Calculated properties

Task: estimate the transition-state theory on r2SCAN+rVV10 result for Mo(CO)6 adsorbed on a full inhibitor layer of butyl(dimethylamino)dimethylsilane (bound by SiMe2(nBu)(NMe2) → SiC8H20N* + ½ H2; 2.0 per nm²), less one molecule per cell, on bare (110) face of tungsten (slab cell with a surface area of 1.48 nm²) (remark: not checked against measurements; its electronic state is in doubt; with estimated vibrations).
Answer: activation energy for molecular desorption from the Arrhenius equation at 250 °C 0.49 eV, log10 of the prefactor of molecular desorption in s⁻¹ at 250 °C 16.4, base-10 logarithm of the rate constant for desorption of the intact molecule in s⁻¹ at 150 °C 10.6, base-10 logarithm of the rate constant for desorption of the intact molecule in s⁻¹ at 250 °C 11.7 and base-10 logarithm of the rate constant for desorption of the intact molecule in s⁻¹ at 350 °C 12.5

Task: estimate the transition-state theory on r2SCAN+rVV10 result for (cyclopentadienyl)tris(dimethylamido)hafnium adsorbed on a full inhibitor layer of butylphosphonic acid (bound by BuPO3H2 + OH* → PC4H10O3* + H2O; 3.4 per nm²), less one molecule per cell, on amorphous SiO2 with 4.1×10¹⁴ OH/cm² (slab cell with a surface area of 1.45 nm²) (remark: not checked against measurements; one patch of a glass that a learned potential made; the slab has a lower form; with estimated vibrations).
Answer: activation energy for molecular desorption from the Arrhenius equation at 250 °C 0.92 eV, log10 of the prefactor of molecular desorption in s⁻¹ at 250 °C 19.1, base-10 logarithm of the rate constant for desorption of the intact molecule in s⁻¹ at 150 °C 8.1, base-10 logarithm of the rate constant for desorption of the intact molecule in s⁻¹ at 250 °C 10.3 and base-10 logarithm of the rate constant for desorption of the intact molecule in s⁻¹ at 350 °C 11.7

Q: What does transition-state theory on HSE06-D3(BJ)//r2SCAN+rVV10 give for MoCl5 adsorbed on a full inhibitor layer of butyl(dimethylamino)dimethylsilane (bound by SiMe2(nBu)(NMe2) + H* → SiC6H15* + C2H7N; 2.7 per nm²), less one molecule per cell, on amorphous Al2O3 with 7.2×10¹⁴ OH/cm² (slab cell with a surface area of 1.11 nm²) (remark: not checked against measurements; one patch of a glass that a learned potential made; the reference layer relaxed to a lower form; the slab has a lower form; with estimated vibrations)?
A: The activation energy for molecular desorption from the Arrhenius equation at 400 °C is 1.31 eV, the base-10 logarithm of the rate constant for desorption of the intact molecule in s⁻¹ at 250 °C is 5.9, the base-10 logarithm of the rate constant for desorption of the intact molecule in s⁻¹ at 400 °C is 8.7 and the base-10 logarithm of the rate constant for desorption of the intact molecule in s⁻¹ at 550 °C is 10.5.

Task: estimate the transition-state theory on rev-vdW-DF2//r2SCAN+rVV10 result for SiH4 adsorbed on amorphous HfO2 with 6.7×10¹⁴ OH/cm² (slab cell with a surface area of 1.19 nm²) (remark: not checked against measurements; one patch of a glass that a learned potential made).
Answer: activation energy for molecular desorption from the Arrhenius equation at 250 °C 0.21 eV, base-10 logarithm of the rate constant for desorption of the intact molecule in s⁻¹ at 150 °C 11.8, base-10 logarithm of the rate constant for desorption of the intact molecule in s⁻¹ at 250 °C 12.3, base-10 logarithm of the rate constant for desorption of the intact molecule in s⁻¹ at 350 °C 12.6 and base-10 logarithm of the rate constant for desorption of the intact molecule in s⁻¹ at 450 °C 12.8

Q: What does transition-state theory on HSE06-D3(BJ)//r2SCAN+rVV10 give for HfI4 adsorbed on amorphous Ta2O5 with 4.7×10¹⁴ OH/cm² (slab cell with a surface area of 1.27 nm²) (remark: not checked against measurements; includes a surface proton's move; one patch of a glass that a learned potential made; the slab has a lower form)?
A: The activation energy for molecular desorption from the Arrhenius equation at 250 °C is 2.96 eV, the base-10 logarithm of the rate constant for desorption of the intact molecule in s⁻¹ at 150 °C is -17.3, the base-10 logarithm of the rate constant for desorption of the intact molecule in s⁻¹ at 250 °C is -10.5, the base-10 logarithm of the rate constant for desorption of the intact molecule in s⁻¹ at 350 °C is -6.0 and the base-10 logarithm of the rate constant for desorption of the intact molecule in s⁻¹ at 450 °C is -2.7.

Task: estimate the transition-state theory on rev-vdW-DF2//r2SCAN+rVV10 result for butanethiol adsorbed on bare (10-10) face of ruthenium (slab cell with a surface area of 0.92 nm²) (remark: this method missed its lab check on desorption; its electronic state is in doubt; r2SCAN+rVV10's magnetism here may be an artefact).
Answer: activation energy for molecular desorption from the Arrhenius equation at 250 °C 2.03 eV, base-10 logarithm of the rate constant for desorption of the intact molecule in s⁻¹ at 150 °C -5.8, base-10 logarithm of the rate constant for desorption of the intact molecule in s⁻¹ at 250 °C -1.2, base-10 logarithm of the rate constant for desorption of the intact molecule in s⁻¹ at 350 °C 1.9 and base-10 logarithm of the rate constant for desorption of the intact molecule in s⁻¹ at 450 °C 4.2

Q: What does transition-state theory on r2SCAN+rVV10 give for triethylaluminium adsorbed on a full inhibitor layer of (dimethylamino)trimethylsilane (bound by SiMe3(NMe2) → SiC5H14N* + ½ H2; 2.0 per nm²) on bare (110) face of molybdenum (slab cell with a surface area of 1.54 nm²) (remark: not checked against measurements; the inhibitors move aside, over an unknown barrier; with estimated vibrations)?
A: The activation energy for molecular desorption from the Arrhenius equation at 250 °C is 1.63 eV, the log10 of the prefactor of molecular desorption in s⁻¹ at 250 °C is 19.9, the base-10 logarithm of the rate constant for desorption of the intact molecule in s⁻¹ at 150 °C is 0.5, the base-10 logarithm of the rate constant for desorption of the intact molecule in s⁻¹ at 250 °C is 4.2 and the base-10 logarithm of the rate constant for desorption of the intact molecule in s⁻¹ at 350 °C is 6.7.

Task: estimate the transition-state theory on optB88-vdW//r2SCAN+rVV10 result for bis(cyclopentadienyl)dimethylhafnium adsorbed on a full inhibitor layer of acetic acid (bound by AcOH + NH2* → C2H3O2* + NH3; 4.3 per nm²), less one molecule per cell, on amorphous Si3N4 with 4.3 NH2 and 4.3 NH per 100 Å² of surface (slab cell with a surface area of 1.16 nm²) (remark: not checked against measurements; one patch of a glass that a learned potential made; the slab has a lower form; with estimated vibrations).
Answer: activation energy for molecular desorption from the Arrhenius equation at 250 °C 1.01 eV, base-10 logarithm of the rate constant for desorption of the intact molecule in s⁻¹ at 150 °C 5.7, base-10 logarithm of the rate constant for desorption of the intact molecule in s⁻¹ at 250 °C 8.0 and base-10 logarithm of the rate constant for desorption of the intact molecule in s⁻¹ at 350 °C 9.6

Task: estimate the transition-state theory on r2SCAN+rVV10 result for tricarbonyl(trimethylenemethane)ruthenium adsorbed on a full inhibitor layer of bis(dimethylamino)dimethylsilane (bound by SiMe2(NMe2)2 + H* → SiC4H12N* + C2H7N; 2.0 per nm²), less one molecule per cell, on amorphous TiO2 with 4.1×10¹⁴ OH/cm² (slab cell with a surface area of 1.46 nm²) (remark: not checked against measurements; one patch of a glass that a learned potential made; with estimated vibrations).
Answer: activation energy for molecular desorption from the Arrhenius equation at 250 °C 0.67 eV, log10 of the prefactor of molecular desorption in s⁻¹ at 250 °C 17.6, base-10 logarithm of the rate constant for desorption of the intact molecule in s⁻¹ at 150 °C 9.6, base-10 logarithm of the rate constant for desorption of the intact molecule in s⁻¹ at 250 °C 11.1 and base-10 logarithm of the rate constant for desorption of the intact molecule in s⁻¹ at 350 °C 12.1

Q: What does transition-state theory on r2SCAN+rVV10 give for 1,3-dimethylimidazol-2-ylidene adsorbed on bare TiN(100) (1.16 nm² cell) (remark: not checked against measurements)?
A: The activation energy for molecular desorption from the Arrhenius equation at 250 °C is 1.47 eV, the log10 of the prefactor of molecular desorption in s⁻¹ at 250 °C is 17.7, the base-10 logarithm of the rate constant for desorption of the intact molecule in s⁻¹ at 150 °C is 0.2, the base-10 logarithm of the rate constant for desorption of the intact molecule in s⁻¹ at 250 °C is 3.6, the base-10 logarithm of the rate constant for desorption of the intact molecule in s⁻¹ at 350 °C is 5.8 and the base-10 logarithm of the rate constant for desorption of the intact molecule in s⁻¹ at 450 °C is 7.4.

Task: estimate the transition-state theory on HSE06-D3(BJ)//r2SCAN+rVV10 result for H2 adsorbed on a full inhibitor layer of acetic acid (bound by AcOH + OH* → C2H3O2* + H2O; 4.5 per nm²) on m-ZrO2(-111) hydroxylated with 4.5 bridging OH nm⁻² (slab cell with a surface area of 1.33 nm²) (remark: r2SCAN+rVV10 missed its lab check on layers' densities and losses).
Answer: activation energy for molecular desorption from the Arrhenius equation at 250 °C 0.12 eV, base-10 logarithm of the rate constant for desorption of the intact molecule in s⁻¹ at 150 °C 12.4, base-10 logarithm of the rate constant for desorption of the intact molecule in s⁻¹ at 250 °C 12.7, base-10 logarithm of the rate constant for desorption of the intact molecule in s⁻¹ at 350 °C 12.9 and base-10 logarithm of the rate constant for desorption of the intact molecule in s⁻¹ at 450 °C 13.0

Q: What does transition-state theory on rev-vdW-DF2//r2SCAN+rVV10 give for (ethylcyclopentadienyl)(pyrrolyl)ruthenium adsorbed on AlN(0001) with 75% of the surface Al atoms bearing NH2 and 25% bearing NH3 (slab cell with a surface area of 1.00 nm²) (remark: not checked against measurements; the polar slab has an unscreened field)?
A: The activation energy for molecular desorption from the Arrhenius equation at 250 °C is 0.60 eV, the base-10 logarithm of the rate constant for desorption of the intact molecule in s⁻¹ at 150 °C is 10.6, the base-10 logarithm of the rate constant for desorption of the intact molecule in s⁻¹ at 250 °C is 12.0 and the base-10 logarithm of the rate constant for desorption of the intact molecule in s⁻¹ at 350 °C is 12.9.

Task: estimate the transition-state theory on HSE06-D3(BJ)//r2SCAN+rVV10 result for PH3 adsorbed on adsorbate-free Si(100) with p(2×2) dimer buckling (slab cell with a surface area of 1.18 nm²) (remark: not checked against measurements).
Answer: activation energy for molecular desorption from the Arrhenius equation at 250 °C 1.29 eV, base-10 logarithm of the rate constant for desorption of the intact molecule in s⁻¹ at 150 °C 0.3, base-10 logarithm of the rate constant for desorption of the intact molecule in s⁻¹ at 250 °C 3.2, base-10 logarithm of the rate constant for desorption of the intact molecule in s⁻¹ at 350 °C 5.2 and base-10 logarithm of the rate constant for desorption of the intact molecule in s⁻¹ at 450 °C 6.6